Relaxed structures from a DFT study of the reaction O-H* + O-Fe(iPr-amd)* → (O)2Fe* + HiPr-amd (later ligand exchange; following O-H* + Fe(iPr-amd)2 → O-Fe(iPr-amd)* + HiPr-amd; the grafted Fe is bonded to one O of the surface; iPr-amd = N,N'-diisopropylacetamidinato) on amorphous SiO2 with 4.1 OH per nm²

They can include metastable forms and reference structures, such as a clean host or a free molecule. Learned potentials proposed many of the starting structures, and made any amorphous part.

A slab (C8FeH28N2O60Si29, net moment 4 μB), relaxed in r2SCAN+rVV10 with the first 34 atoms held:
128
Lattice="12.0481 0 0 -0.1842 12.0409 0 0 0 27.5" pbc="T T F"
H 6.495 8.504 6
H 1.397 2.37 6.221
H 5.891 4.253 6.189
H 11.44 11.547 6.235
O 0.269 11.591 6.618
O 0.771 2.226 6.933
O 8.161 3.645 7.092
H 10.633 4.226 7.212
Si 6.606 3.958 7.436
Si 6.571 8.685 7.449
Si 0.771 0.764 7.654
O 7.192 10.182 7.743
H 2.94 4.14 7.884
Si 9.444 3.98 8.027
O 5.941 2.668 8.148
O 7.549 7.546 8.092
O 5.076 8.57 8.086
O 2.237 0.405 8.21
O 6.488 5.182 8.481
O 9.145 0.083 8.704
O 11.695 0.874 8.784
O 9.067 5.368 8.81
O 3.884 10.753 8.875
O 9.703 2.679 8.951
Si 7.654 6.183 8.968
Si 7.948 10.878 9
Si 3.326 0.06 9.347
Si 10.2 1.178 9.301
Si 4.285 9.267 9.312
O 8.806 9.659 9.647
O 2.968 8.441 9.835
O 6.863 11.426 10.101
O 5.329 9.28 10.562
O 2.308 11.819 10.685
Si 3.015 4.296 9.331
O 3.007 5.891 9.474
O 4.471 1.165 9.662
Si 5.366 2.516 9.669
O 4.386 3.749 9.988
O 1.808 3.583 10.147
O 7.311 6.417 10.534
Si 2.843 7.024 10.581
O 6.531 2.627 10.809
O 10.362 1.094 10.899
Si 9.198 9.471 11.214
O 1.402 6.794 11.292
O 11.731 3.278 11.544
O 10.687 9.985 11.492
O 4.127 7.039 11.588
Si 1.297 3.312 11.663
O 8.999 7.956 11.702
Si 7.117 11.498 11.706
O 9.054 3.186 11.768
Si 10.46 2.361 11.912
Si 4.963 8.406 11.914
O 7.996 0.864 11.999
Si 7.625 2.432 11.994
Si 7.655 7.083 11.957
Si 2.009 0.286 12.138
O 8.176 10.355 12.106
O 1.952 1.919 12.218
O 0.334 11.784 12.358
O 6.409 7.996 12.494
O 1.69 4.575 12.631
Si 1.176 6.122 12.761
Si 11.448 10.557 12.796
O 5.888 11.375 12.754
O 3.997 9.275 12.868
O 7.936 6.051 13.162
O 0.272 9.31 13.333
O 2.761 11.629 13.268
O 10.732 1.816 13.399
O 11.725 6.145 13.379
O 7.157 2.731 13.512
O 1.984 7.173 13.72
H 3.881 4.189 13.778
O 10.394 11.188 13.878
Si 3.374 10.292 13.964
H 5.516 4.478 14.382
H 4.319 5.79 14.386
Si 1.186 8.451 14.367
Si 5.954 11.32 14.405
Si 10.332 0.67 14.456
C 4.462 4.716 14.536
H 7.999 10.423 14.538
Si 8.288 6.46 14.705
O 9.709 7.253 14.677
O 8.761 0.866 14.77
Si 7.451 1.849 14.872
Si 11.187 6.617 14.868
O 2.296 9.5 14.889
O 7.111 10.264 14.884
O 6.258 0.759 15.017
O 4.565 10.725 14.95
H 7.011 8.404 15.167
O 7.127 7.454 15.36
O 0.155 7.78 15.423
H 1.903 4.183 15.458
O 11.273 0.919 15.747
O 8.237 5.266 15.751
C 4.016 4.32 15.938
O 11.144 5.377 15.896
H 4.138 3.232 16.037
H 7.807 3.741 15.978
O 7.501 2.807 16.143
H 10.25 5.061 16.102
H 2.421 5.763 16.082
C 2.554 4.683 16.18
H 11.235 0.302 16.478
Fe 6.625 5.976 16.802
N 4.889 5.004 16.885
H 2.225 4.399 17.181
C 5.3 4.466 18.03
H 3.767 2.973 18.185
H 5.415 2.388 18.452
N 6.36 5.106 18.543
C 4.727 3.22 18.628
H 8.91 4.364 18.825
H 8.699 6.019 19.417
C 8.505 4.966 19.64
H 4.603 3.328 19.705
C 7.007 4.733 19.786
H 6.848 3.665 19.981
H 9.032 4.709 20.56
H 6.589 6.603 20.777
H 5.357 5.369 21.049
C 6.431 5.536 20.951
H 6.912 5.262 21.892

A slab (C8FeH28N2O60Si29, net moment 4 μB), relaxed in r2SCAN+rVV10 with the first 34 atoms held:
128
Lattice="12.0481 0 0 -0.1842 12.0409 0 0 0 27.5" pbc="T T F"
H 6.495 8.504 6
H 1.397 2.37 6.221
H 5.891 4.253 6.189
H 11.44 11.547 6.235
O 0.269 11.591 6.618
O 0.771 2.226 6.933
O 8.161 3.645 7.092
H 10.633 4.226 7.212
Si 6.606 3.958 7.436
Si 6.571 8.685 7.449
Si 0.771 0.764 7.654
O 7.192 10.182 7.743
H 2.94 4.14 7.884
Si 9.444 3.98 8.027
O 5.941 2.668 8.148
O 7.549 7.546 8.092
O 5.076 8.57 8.086
O 2.237 0.405 8.21
O 6.488 5.182 8.481
O 9.145 0.083 8.704
O 11.695 0.874 8.784
O 9.067 5.368 8.81
O 3.884 10.753 8.875
O 9.703 2.679 8.951
Si 7.654 6.183 8.968
Si 7.948 10.878 9
Si 3.326 0.06 9.347
Si 10.2 1.178 9.301
Si 4.285 9.267 9.312
O 8.806 9.659 9.647
O 2.968 8.441 9.835
O 6.863 11.426 10.101
O 5.329 9.28 10.562
O 2.308 11.819 10.685
Si 3.015 4.296 9.33
O 3.007 5.891 9.473
O 4.471 1.165 9.661
Si 5.366 2.516 9.669
O 4.386 3.749 9.988
O 1.809 3.582 10.147
O 7.312 6.416 10.534
Si 2.842 7.024 10.581
O 6.532 2.625 10.806
O 10.361 1.094 10.899
Si 9.196 9.471 11.215
O 1.401 6.794 11.29
O 11.731 3.279 11.541
O 10.684 9.987 11.496
O 4.127 7.039 11.588
Si 1.297 3.312 11.662
O 8.998 7.956 11.703
Si 7.116 11.498 11.705
O 9.054 3.187 11.764
Si 10.459 2.363 11.91
Si 4.963 8.406 11.914
O 7.996 0.864 12
Si 7.626 2.432 11.991
Si 7.655 7.082 11.958
Si 2.008 0.286 12.138
O 8.173 10.355 12.107
O 1.951 1.919 12.218
O 0.332 11.785 12.358
O 6.408 7.995 12.493
O 1.689 4.576 12.63
Si 1.173 6.122 12.759
Si 11.444 10.56 12.799
O 5.885 11.377 12.752
O 3.997 9.275 12.868
O 7.935 6.049 13.164
O 0.267 9.313 13.339
O 2.759 11.627 13.268
O 10.73 1.821 13.398
O 11.721 6.146 13.375
O 7.157 2.735 13.508
O 1.98 7.174 13.717
H 3.868 4.158 13.807
O 10.393 11.196 13.882
Si 3.373 10.29 13.964
H 5.509 4.454 14.395
H 4.312 5.766 14.389
Si 1.183 8.45 14.368
Si 5.952 11.323 14.404
Si 10.332 0.678 14.458
H 7.999 10.432 14.54
C 4.456 4.694 14.553
Si 8.281 6.462 14.708
O 9.705 7.25 14.68
O 8.762 0.876 14.775
Si 7.448 1.855 14.87
Si 11.183 6.613 14.865
O 2.295 9.497 14.889
O 7.111 10.271 14.884
O 4.564 10.726 14.95
O 6.255 0.764 15.013
H 7.01 8.411 15.165
O 7.121 7.46 15.356
O 0.152 7.775 15.423
H 1.905 4.197 15.481
O 11.276 0.932 15.746
O 8.224 5.273 15.76
O 11.144 5.369 15.888
H 7.791 3.75 15.98
C 4.018 4.32 15.964
O 7.486 2.814 16.139
H 4.131 3.233 16.081
H 10.25 5.052 16.096
H 2.433 5.777 16.097
C 2.557 4.696 16.202
H 11.253 0.312 16.474
Fe 6.622 6 16.821
N 4.9 5.013 16.895
H 2.22 4.418 17.202
C 5.309 4.485 18.047
H 5.203 2.374 18.081
H 3.673 3.164 18.459
C 4.749 3.217 18.61
N 6.34 5.156 18.577
H 8.78 3.994 18.786
H 7.555 2.771 19.101
C 8.042 3.653 19.517
H 8.453 6.384 19.64
H 4.97 3.112 19.669
C 7.035 4.77 19.791
H 8.566 3.37 20.432
C 7.727 5.999 20.362
H 6.306 4.415 20.532
H 7.005 6.789 20.572
H 8.259 5.754 21.282

A slab (C8FeH28N2O60Si29, net moment 4 μB), relaxed in r2SCAN+rVV10 with the first 34 atoms held:
128
Lattice="12.0481 0 0 -0.1842 12.0409 0 0 0 27.5" pbc="T T F"
H 6.495 8.504 6
H 1.397 2.37 6.221
H 5.891 4.253 6.189
H 11.44 11.547 6.235
O 0.269 11.591 6.618
O 0.771 2.226 6.933
O 8.161 3.645 7.092
H 10.633 4.226 7.212
Si 6.606 3.958 7.436
Si 6.571 8.685 7.449
Si 0.771 0.764 7.654
O 7.192 10.182 7.743
H 2.94 4.14 7.884
Si 9.444 3.98 8.027
O 5.941 2.668 8.148
O 7.549 7.546 8.092
O 5.076 8.57 8.086
O 2.237 0.405 8.21
O 6.488 5.182 8.481
O 9.145 0.083 8.704
O 11.695 0.874 8.784
O 9.067 5.368 8.81
O 3.884 10.753 8.875
O 9.703 2.679 8.951
Si 7.654 6.183 8.968
Si 7.948 10.878 9
Si 3.326 0.06 9.347
Si 10.2 1.178 9.301
Si 4.285 9.267 9.312
O 8.806 9.659 9.647
O 2.968 8.441 9.835
O 6.863 11.426 10.101
O 5.329 9.28 10.562
O 2.308 11.819 10.685
Si 3.014 4.297 9.333
O 3.002 5.892 9.479
O 4.471 1.165 9.662
Si 5.367 2.517 9.67
O 4.386 3.75 9.987
O 1.808 3.587 10.155
O 7.305 6.419 10.53
Si 2.841 7.026 10.587
O 6.531 2.63 10.812
O 10.367 1.098 10.899
Si 9.199 9.47 11.212
O 1.405 6.796 11.307
O 10.692 9.976 11.486
O 11.734 3.283 11.557
O 4.127 7.041 11.592
Si 1.3 3.314 11.671
O 8.999 7.954 11.698
Si 7.12 11.497 11.706
O 9.057 3.185 11.776
Si 10.463 2.36 11.917
Si 4.963 8.409 11.915
O 7.999 0.865 11.991
Si 7.627 2.431 11.997
Si 7.653 7.085 11.951
Si 2.009 0.285 12.139
O 8.182 10.357 12.106
O 1.949 1.917 12.219
O 0.335 11.778 12.352
O 6.41 8.001 12.491
O 1.701 4.573 12.645
Si 1.177 6.118 12.774
Si 11.458 10.544 12.788
O 5.892 11.374 12.757
O 3.996 9.277 12.869
O 7.931 6.044 13.149
O 0.29 9.297 13.315
O 2.759 11.628 13.271
O 10.739 1.804 13.4
O 11.722 6.14 13.389
O 7.16 2.72 13.519
O 1.985 7.159 13.743
O 10.411 11.168 13.879
Si 3.371 10.291 13.967
H 3.194 3.128 14.349
Si 1.186 8.446 14.371
Si 5.957 11.312 14.409
Si 10.344 0.65 14.451
H 7.995 10.405 14.545
H 4.918 3.29 14.696
Si 8.268 6.462 14.693
O 9.686 7.262 14.666
O 8.77 0.835 14.752
Si 7.471 1.831 14.872
H 3.764 5.423 14.939
Si 11.164 6.626 14.868
O 2.293 9.498 14.893
O 7.104 10.245 14.882
O 6.275 0.746 15.029
O 4.563 10.726 14.952
C 3.921 3.321 15.139
H 6.98 8.398 15.145
O 7.088 7.444 15.327
O 0.134 7.792 15.419
H 1.528 4.644 15.482
O 11.277 0.9 15.747
O 8.204 5.269 15.738
C 3.665 4.696 15.753
H 3.847 2.512 15.867
O 11.095 5.396 15.905
H 7.827 3.727 15.972
O 7.559 2.784 16.144
H 10.194 5.098 16.113
C 2.241 4.853 16.281
H 11.292 0.242 16.443
H 2.07 5.868 16.642
N 4.689 5.104 16.716
Fe 6.513 5.917 16.697
H 2.003 4.165 17.092
C 5.049 4.438 17.814
H 3.386 3.073 17.959
H 4.985 2.347 18.149
N 6.178 4.922 18.35
C 4.374 3.224 18.377
H 8.667 3.966 18.51
H 8.592 5.57 19.258
C 8.321 4.518 19.384
H 4.294 3.3 19.462
C 6.812 4.385 19.538
H 6.576 3.318 19.634
H 8.837 4.137 20.267
H 6.557 6.177 20.712
C 6.316 5.114 20.786
H 5.234 5.024 20.894
H 6.788 4.713 21.686

A slab (C8FeH28N2O60Si29, net moment 4 μB), relaxed in r2SCAN+rVV10 with the first 34 atoms held:
128
Lattice="12.0481 0 0 -0.1842 12.0409 0 0 0 27.5" pbc="T T F"
H 6.495 8.504 6
H 1.397 2.37 6.221
H 5.891 4.253 6.189
H 11.44 11.547 6.236
O 0.269 11.59 6.618
O 0.771 2.226 6.933
O 8.161 3.645 7.092
H 10.634 4.226 7.212
Si 6.606 3.958 7.436
Si 6.571 8.685 7.449
Si 0.771 0.764 7.654
O 7.192 10.182 7.744
H 2.94 4.14 7.884
Si 9.444 3.98 8.027
O 5.941 2.668 8.148
O 7.549 7.546 8.092
O 5.076 8.57 8.086
O 2.237 0.405 8.21
O 6.488 5.182 8.481
O 9.145 0.083 8.704
O 11.695 0.874 8.784
O 9.067 5.368 8.81
O 3.884 10.753 8.875
O 9.703 2.679 8.951
Si 7.654 6.183 8.968
Si 7.948 10.878 9
Si 3.326 0.06 9.346
Si 10.2 1.178 9.301
Si 4.285 9.267 9.312
O 8.806 9.659 9.647
O 2.968 8.441 9.835
O 6.863 11.426 10.101
O 5.329 9.28 10.562
O 2.308 11.819 10.685
Si 3.02 4.299 9.332
O 3.023 5.895 9.458
O 4.472 1.164 9.661
Si 5.368 2.513 9.67
O 4.388 3.746 9.99
O 1.812 3.609 10.169
O 7.314 6.417 10.533
Si 2.855 7.02 10.575
O 6.533 2.615 10.811
O 10.35 1.091 10.902
Si 9.201 9.465 11.211
O 1.416 6.779 11.284
O 11.73 3.27 11.549
O 10.691 9.981 11.484
O 4.138 7.031 11.58
Si 1.296 3.316 11.678
O 9.001 7.951 11.705
Si 7.114 11.487 11.704
O 9.049 3.175 11.781
Si 10.457 2.353 11.922
Si 4.965 8.402 11.912
O 7.972 0.856 12.046
Si 7.616 2.43 12.008
Si 7.654 7.079 11.961
Si 2.007 0.282 12.138
O 8.182 10.353 12.101
O 1.953 1.918 12.219
O 0.328 11.791 12.36
O 6.413 8.003 12.489
O 1.672 4.571 12.671
O 5.872 11.327 12.73
Si 1.163 6.128 12.755
Si 11.432 10.569 12.793
O 3.98 9.256 12.86
O 7.925 6.043 13.164
O 11.695 6.183 13.333
O 0.26 9.326 13.34
O 2.761 11.614 13.26
O 10.736 1.816 13.41
O 7.136 2.754 13.521
O 1.961 7.169 13.731
O 10.356 11.207 13.845
Si 3.371 10.277 13.958
Si 1.169 8.459 14.37
Si 5.965 11.275 14.379
Si 10.336 0.667 14.48
H 8.014 10.366 14.48
Si 8.24 6.473 14.715
O 9.682 7.24 14.706
H 2.476 2.044 14.823
Si 11.169 6.622 14.838
O 8.792 0.978 14.851
Si 7.415 1.861 14.874
O 2.29 9.497 14.891
O 7.135 10.249 14.86
O 4.573 10.7 14.939
O 6.27 0.722 14.968
H 6.998 8.314 15.138
O 7.09 7.378 15.37
O 0.128 7.787 15.418
H 3.979 1.348 15.454
H 3.186 4.344 15.591
O 8.403 5.126 15.621
C 2.952 1.608 15.705
O 11.298 0.691 15.767
O 11.111 5.351 15.81
H 9.345 4.998 15.857
H 2.41 0.693 15.957
H 7.595 3.726 16.032
O 7.314 2.795 16.17
H 4.691 3.681 16.242
H 11.223 1.401 16.431
C 3.647 3.894 16.475
Fe 0.018 4.045 16.658
C 2.918 2.613 16.849
N 1.535 2.93 17.175
H 3.615 4.62 17.289
H 9.173 1.172 17.745
H 3.405 2.176 17.73
N 11.527 2.594 17.943
C 0.779 2.243 18.021
H 9.068 3.651 18.17
H 1.794 0.405 18.322
H 10.404 0.171 18.525
C 9.749 1.033 18.663
C 1.315 1.179 18.924
C 10.539 2.299 18.983
C 9.607 3.498 19.108
H 10.166 4.406 19.344
H 0.529 0.72 19.516
H 9.047 0.811 19.468
H 2.075 1.59 19.59
H 11.059 2.167 19.94
H 8.866 3.331 19.891

A slab (C8FeH28N2O60Si29, net moment 4 μB), relaxed in r2SCAN+rVV10 with the first 34 atoms held:
128
Lattice="12.0481 0 0 -0.1842 12.0409 0 0 0 27.5" pbc="T T F"
H 6.495 8.504 6
H 1.397 2.37 6.221
H 5.891 4.253 6.189
H 11.44 11.547 6.236
O 0.269 11.59 6.618
O 0.771 2.226 6.933
O 8.161 3.645 7.092
H 10.634 4.226 7.212
Si 6.606 3.958 7.436
Si 6.571 8.685 7.449
Si 0.771 0.764 7.654
O 7.192 10.182 7.744
H 2.94 4.14 7.884
Si 9.444 3.98 8.027
O 5.941 2.668 8.148
O 7.549 7.546 8.092
O 5.076 8.57 8.086
O 2.237 0.405 8.21
O 6.488 5.182 8.481
O 9.145 0.083 8.704
O 11.695 0.874 8.784
O 9.067 5.368 8.81
O 3.884 10.753 8.875
O 9.703 2.679 8.951
Si 7.654 6.183 8.968
Si 7.948 10.878 9
Si 3.326 0.06 9.346
Si 10.2 1.178 9.301
Si 4.285 9.267 9.312
O 8.806 9.659 9.647
O 2.968 8.441 9.835
O 6.863 11.426 10.101
O 5.329 9.28 10.562
O 2.308 11.819 10.685
Si 3.02 4.299 9.332
O 3.023 5.895 9.459
O 4.472 1.164 9.661
Si 5.368 2.513 9.67
O 4.388 3.746 9.99
O 1.812 3.609 10.169
O 7.314 6.417 10.533
Si 2.855 7.02 10.575
O 6.533 2.614 10.811
O 10.349 1.091 10.902
Si 9.201 9.464 11.211
O 1.416 6.779 11.284
O 11.729 3.27 11.549
O 10.691 9.981 11.484
O 4.138 7.031 11.58
Si 1.295 3.316 11.678
O 9.001 7.951 11.705
Si 7.114 11.487 11.704
O 9.048 3.174 11.781
Si 10.457 2.353 11.921
Si 4.965 8.402 11.912
O 7.972 0.856 12.046
Si 7.616 2.429 12.009
Si 7.654 7.079 11.961
Si 2.007 0.282 12.138
O 8.182 10.353 12.101
O 1.953 1.918 12.219
O 0.328 11.792 12.359
O 6.413 8.003 12.489
O 1.67 4.572 12.671
O 5.872 11.327 12.73
Si 1.162 6.129 12.755
Si 11.433 10.569 12.793
O 3.98 9.257 12.86
O 7.925 6.043 13.163
O 11.694 6.184 13.333
O 0.261 9.326 13.338
O 2.76 11.614 13.26
O 10.736 1.816 13.41
O 7.136 2.754 13.522
O 1.96 7.168 13.732
O 10.356 11.207 13.845
Si 3.371 10.277 13.959
Si 1.168 8.459 14.37
Si 5.965 11.275 14.379
Si 10.337 0.667 14.48
H 8.013 10.364 14.479
Si 8.239 6.473 14.715
O 9.68 7.241 14.706
H 2.465 2.038 14.82
Si 11.168 6.624 14.838
O 8.793 0.978 14.852
Si 7.416 1.86 14.874
O 2.29 9.497 14.892
O 7.134 10.248 14.86
O 4.573 10.701 14.939
O 6.271 0.722 14.968
H 6.997 8.313 15.139
H 3.972 1.345 15.444
O 7.088 7.376 15.371
O 0.127 7.789 15.417
H 3.181 4.339 15.565
O 8.403 5.125 15.62
C 2.947 1.606 15.701
O 11.301 0.692 15.767
O 11.11 5.353 15.81
H 9.345 4.998 15.858
H 2.406 0.694 15.962
H 7.596 3.726 16.032
O 7.314 2.794 16.17
H 4.691 3.683 16.215
H 11.228 1.403 16.429
C 3.648 3.897 16.451
Fe 0.021 4.05 16.659
C 2.921 2.618 16.839
N 1.541 2.938 17.173
H 3.619 4.63 17.259
H 3.415 2.186 17.718
H 9.197 1.149 17.756
N 11.536 2.6 17.945
C 0.788 2.251 18.023
H 9.062 3.629 18.153
H 1.761 0.39 18.32
H 10.439 0.171 18.547
C 9.773 1.026 18.676
C 1.328 1.189 18.926
C 10.547 2.305 18.984
C 9.602 3.494 19.093
H 10.15 4.411 19.319
H 9.073 0.803 19.483
H 0.552 0.762 19.555
H 2.125 1.589 19.554
H 11.066 2.188 19.945
H 8.862 3.329 19.878

A slab (C8FeH28N2O60Si29, net moment 4 μB), relaxed in r2SCAN+rVV10 with the first 34 atoms held:
128
Lattice="12.0481 0 0 -0.1842 12.0409 0 0 0 27.5" pbc="T T F"
H 6.495 8.504 6
H 1.397 2.37 6.221
H 5.891 4.253 6.189
H 11.44 11.547 6.236
O 0.269 11.59 6.618
O 0.771 2.226 6.933
O 8.161 3.645 7.092
H 10.634 4.226 7.212
Si 6.606 3.958 7.436
Si 6.571 8.685 7.449
Si 0.771 0.764 7.654
O 7.192 10.182 7.744
H 2.94 4.14 7.884
Si 9.444 3.98 8.027
O 5.941 2.668 8.148
O 7.549 7.546 8.092
O 5.076 8.57 8.086
O 2.237 0.405 8.21
O 6.488 5.182 8.481
O 9.145 0.083 8.704
O 11.695 0.874 8.784
O 9.067 5.368 8.81
O 3.884 10.753 8.875
O 9.703 2.679 8.951
Si 7.654 6.183 8.968
Si 7.948 10.878 9
Si 3.326 0.06 9.346
Si 10.2 1.178 9.301
Si 4.285 9.267 9.312
O 8.806 9.659 9.647
O 2.968 8.441 9.835
O 6.863 11.426 10.101
O 5.329 9.28 10.562
O 2.308 11.819 10.685
Si 3.02 4.299 9.332
O 3.023 5.895 9.459
O 4.472 1.164 9.661
Si 5.368 2.513 9.67
O 4.388 3.746 9.99
O 1.812 3.61 10.169
O 7.314 6.417 10.533
Si 2.855 7.02 10.575
O 6.533 2.614 10.811
O 10.349 1.09 10.902
Si 9.201 9.465 11.211
O 1.416 6.779 11.284
O 11.729 3.269 11.548
O 10.69 9.982 11.485
O 4.138 7.031 11.58
Si 1.295 3.316 11.678
O 9.001 7.951 11.704
Si 7.114 11.487 11.704
O 9.048 3.174 11.781
Si 10.457 2.353 11.921
Si 4.965 8.402 11.912
O 7.972 0.856 12.046
Si 7.616 2.429 12.009
Si 7.654 7.079 11.961
Si 2.007 0.283 12.138
O 8.182 10.354 12.101
O 1.954 1.918 12.219
O 0.328 11.793 12.359
O 6.413 8.003 12.489
O 1.669 4.572 12.671
O 5.872 11.327 12.73
Si 1.161 6.129 12.754
Si 11.433 10.57 12.793
O 3.98 9.257 12.86
O 7.925 6.043 13.163
O 11.692 6.185 13.331
O 0.262 9.327 13.338
O 2.76 11.614 13.26
O 10.735 1.816 13.41
O 7.137 2.754 13.522
O 1.96 7.168 13.732
O 10.358 11.208 13.847
Si 3.371 10.277 13.959
Si 1.168 8.459 14.369
Si 5.966 11.274 14.378
Si 10.338 0.668 14.481
H 8.013 10.363 14.479
Si 8.239 6.472 14.715
O 9.679 7.243 14.706
H 2.462 2.015 14.823
Si 11.167 6.625 14.836
O 8.794 0.978 14.853
Si 7.417 1.86 14.875
O 2.29 9.497 14.892
O 7.134 10.247 14.859
O 4.573 10.701 14.939
O 6.272 0.721 14.968
H 6.996 8.312 15.139
H 3.978 1.34 15.446
O 7.087 7.375 15.371
O 0.126 7.79 15.416
H 3.174 4.328 15.527
O 8.403 5.125 15.62
C 2.953 1.599 15.705
O 11.302 0.697 15.767
O 11.109 5.354 15.808
H 9.345 4.999 15.859
H 2.42 0.686 15.984
H 7.595 3.726 16.031
O 7.314 2.795 16.17
H 4.69 3.692 16.182
H 11.232 1.411 16.428
C 3.646 3.903 16.419
Fe 0.032 4.059 16.653
C 2.929 2.627 16.829
N 1.549 2.945 17.167
H 3.616 4.649 17.215
H 3.43 2.209 17.711
H 9.227 1.119 17.777
N 11.545 2.608 17.941
C 0.798 2.261 18.02
H 9.053 3.602 18.121
H 1.682 0.36 18.323
H 10.483 0.177 18.591
C 9.804 1.024 18.701
C 1.338 1.203 18.927
C 10.557 2.321 18.983
C 9.595 3.498 19.064
H 10.128 4.429 19.268
H 9.105 0.808 19.511
H 2.196 1.576 19.486
H 0.583 0.842 19.619
H 11.074 2.233 19.948
H 8.857 3.341 19.852

A slab (FeH10O60Si29, net moment 4 μB), relaxed in r2SCAN+rVV10 with the first 34 atoms held:
100
Lattice="12.0481 0 0 -0.1842 12.0409 0 0 0 27.5" pbc="T T F"
H 6.495 8.504 6
H 1.397 2.37 6.221
H 5.891 4.253 6.189
H 11.44 11.547 6.236
O 0.269 11.59 6.618
O 0.771 2.226 6.933
O 8.161 3.645 7.092
H 10.634 4.226 7.212
Si 6.606 3.958 7.436
Si 6.571 8.685 7.449
Si 0.771 0.764 7.654
O 7.192 10.182 7.744
H 2.94 4.14 7.884
Si 9.444 3.98 8.027
O 5.941 2.668 8.148
O 7.549 7.546 8.092
O 5.076 8.57 8.086
O 2.237 0.405 8.21
O 6.488 5.182 8.481
O 9.145 0.083 8.704
O 11.695 0.874 8.784
O 9.067 5.368 8.81
O 3.884 10.753 8.875
O 9.703 2.679 8.951
Si 7.654 6.183 8.968
Si 7.948 10.878 9
Si 3.326 0.06 9.346
Si 10.2 1.178 9.301
Si 4.285 9.267 9.312
O 8.806 9.659 9.647
O 2.968 8.441 9.835
O 6.863 11.426 10.101
O 5.329 9.28 10.562
O 2.308 11.819 10.685
Si 3.02 4.301 9.323
O 3.056 5.897 9.434
O 4.468 1.16 9.653
Si 5.354 2.51 9.656
O 4.377 3.739 9.992
O 1.799 3.609 10.137
O 7.321 6.454 10.522
Si 2.87 7.014 10.556
O 6.527 2.598 10.772
O 10.35 1.117 10.905
O 1.417 6.767 11.223
Si 9.16 9.479 11.232
O 11.718 3.316 11.524
O 4.143 7.026 11.572
O 10.613 10.066 11.561
O 9 3.199 11.729
Si 1.294 3.33 11.651
O 8.999 7.969 11.749
Si 7.074 11.511 11.708
Si 10.423 2.426 11.86
Si 4.98 8.389 11.919
O 7.973 0.868 12.044
Si 7.578 2.438 11.987
Si 7.679 7.046 11.979
Si 1.989 0.286 12.132
O 8.108 10.343 12.118
O 1.925 1.924 12.201
O 0.297 11.825 12.362
O 6.412 7.934 12.527
O 1.689 4.581 12.628
Si 1.16 6.135 12.698
O 5.816 11.382 12.712
O 4.003 9.25 12.872
Si 11.401 10.627 12.851
O 8.003 5.905 13.047
O 11.687 6.195 13.237
O 2.713 11.594 13.256
O 10.697 1.908 13.381
O 0.181 9.373 13.413
O 7.006 2.785 13.454
O 1.934 7.202 13.664
Si 3.346 10.263 13.959
O 10.386 11.324 13.964
H 7.743 10.108 14.166
Si 10.183 0.784 14.43
Si 1.118 8.44 14.37
Si 5.904 11.345 14.374
Si 8.617 5.539 14.516
O 9.253 4.078 14.581
O 8.666 1.067 14.812
O 7.133 10.411 14.847
O 6.153 0.801 14.941
Si 7.274 1.962 14.854
Si 11.337 6.374 14.862
O 9.738 6.665 14.907
O 2.26 9.47 14.876
O 4.521 10.739 14.937
Fe 10.925 3.488 15.155
O 0.097 7.713 15.395
O 11.792 5.049 15.632
O 7.397 5.558 15.609
H 6.744 6.26 15.592
O 11.109 1.374 15.694
H 7.207 3.824 16.091
O 7.133 2.857 16.165
H 10.919 1.098 16.595

A slab (FeH10O60Si29, net moment 4 μB), relaxed in r2SCAN+rVV10 with the first 34 atoms held:
100
Lattice="12.0481 0 0 -0.1842 12.0409 0 0 0 27.5" pbc="T T F"
H 6.495 8.504 6
H 1.397 2.37 6.221
H 5.891 4.253 6.189
H 11.44 11.547 6.236
O 0.269 11.59 6.618
O 0.771 2.226 6.933
O 8.161 3.645 7.092
H 10.634 4.226 7.212
Si 6.606 3.958 7.436
Si 6.571 8.685 7.449
Si 0.771 0.764 7.654
O 7.192 10.182 7.744
H 2.94 4.14 7.884
Si 9.444 3.98 8.027
O 5.941 2.668 8.148
O 7.549 7.546 8.092
O 5.076 8.57 8.086
O 2.237 0.405 8.21
O 6.488 5.182 8.481
O 9.145 0.083 8.704
O 11.695 0.874 8.784
O 9.067 5.368 8.81
O 3.884 10.753 8.875
O 9.703 2.679 8.951
Si 7.654 6.183 8.968
Si 7.948 10.878 9
Si 3.326 0.06 9.346
Si 10.2 1.178 9.301
Si 4.285 9.267 9.312
O 8.806 9.659 9.647
O 2.968 8.441 9.835
O 6.863 11.426 10.101
O 5.329 9.28 10.562
O 2.308 11.819 10.685
Si 3.009 4.291 9.331
O 3.004 5.886 9.478
O 4.473 1.166 9.666
Si 5.364 2.522 9.668
O 4.381 3.75 9.986
O 1.81 3.559 10.146
O 7.314 6.399 10.539
Si 2.841 7.024 10.583
O 6.531 2.67 10.802
O 10.384 1.098 10.896
Si 9.184 9.476 11.221
O 1.402 6.784 11.29
O 10.683 9.946 11.525
O 11.741 3.281 11.569
O 4.118 7.052 11.597
Si 1.309 3.294 11.667
O 8.985 7.959 11.702
Si 7.119 11.524 11.712
O 9.075 3.203 11.778
O 8.021 0.894 11.908
Si 10.47 2.358 11.911
Si 4.956 8.417 11.918
Si 7.636 2.45 11.97
Si 7.641 7.091 11.952
Si 1.997 0.259 12.136
O 8.173 10.376 12.11
O 1.929 1.89 12.231
O 0.334 11.722 12.325
O 6.406 8.014 12.472
O 1.727 4.55 12.628
Si 1.181 6.088 12.748
Si 11.493 10.479 12.811
O 5.908 11.482 12.798
O 4.027 9.297 12.895
O 7.911 6.106 13.204
O 11.714 6.107 13.324
O 2.712 11.597 13.287
O 10.735 1.777 13.395
O 0.297 9.225 13.355
O 7.173 2.71 13.5
O 2.004 7.1 13.73
Si 3.359 10.28 13.993
O 10.536 11.135 13.958
Si 10.321 0.602 14.426
Si 1.195 8.353 14.404
Si 5.92 11.438 14.457
O 8.719 0.654 14.56
Si 8.205 6.692 14.707
O 9.73 7.208 14.749
Si 7.586 1.824 14.833
Si 11.175 6.46 14.852
O 2.304 9.431 14.906
H 7.961 10.711 14.871
O 7.059 10.383 14.965
O 4.52 10.831 14.96
O 6.288 0.873 15.103
H 7.082 8.676 15.071
O 7.133 7.721 15.269
O 0.168 7.614 15.431
O 11.006 5.117 15.703
O 8.119 5.397 15.738
H 7.292 4.902 15.789
O 10.94 0.981 15.878
Fe 9.584 3.958 15.902
H 11.884 0.908 16.032
O 8.145 2.775 15.975
